Calculated properties

1. FeMnSSe (space group Pmm2, orthorhombic), 2D sheet, 2L: rVV10 (remark: doubtful: the cells may be in different spin or electronic states, so their differences needn't come from the stated change) average nearest-neighbour interatomic distance 2.323 Å, thickness between the outermost atoms 8.241 Å, average spacing between adjacent layers 5.437 Å
2. AuCu3-type LaSn₃, (111) face, 5.5 Å thin film: PBEsol average nearest-neighbour interatomic distance 3.199 Å, z_max − z_min of the slab's atomic positions 2.670 Å, minimum nearest-neighbour distance 3.149 Å
3. NiAs2, (111) film, about 10 Å thick, with P for the outermost As: PBEsol average nearest-neighbour interatomic distance 2.455 Å, thickness between the outermost atoms 7.699 Å, nearest-neighbor distance between a substituted site and the rest of the film 2.432 Å
4. B1 BiY, (001) face, 6.3 Å thin film: PBE average nearest-neighbour interatomic distance 3.156 Å, z_max − z_min of the slab's atomic positions 3.608 Å, minimum nearest-neighbour distance 3.156 Å
5. L12 Fe₃Ge, (111) face, 8.3 Å thin film: PBEsol average nearest-neighbour interatomic distance 2.497 Å, z_max − z_min of the slab's atomic positions 6.647 Å, minimum nearest-neighbour distance 2.482 Å
6. FeNi₂Pt (space group Pmmm, orthorhombic), (110) face, 8.3 Å thin film: LDA average nearest-neighbour interatomic distance 2.449 Å, z_max − z_min of the slab's atomic positions 6.316 Å, minimum nearest-neighbour distance 2.404 Å
7. RuAl2 (space group I4/mmm), (100) surface, 15.6 Å film: r2SCAN average nearest-neighbour interatomic distance 2.564 Å, z_max − z_min of the slab's atomic positions 14.04 Å, minimum nearest-neighbour distance 2.471 Å
8. SnSiO4 (space group I41/amd), (110) surface, 9.3 Å film: PBE average nearest-neighbour interatomic distance 1.737 Å, z_max − z_min of the slab's atomic positions 8.958 Å, minimum nearest-neighbour distance 1.644 Å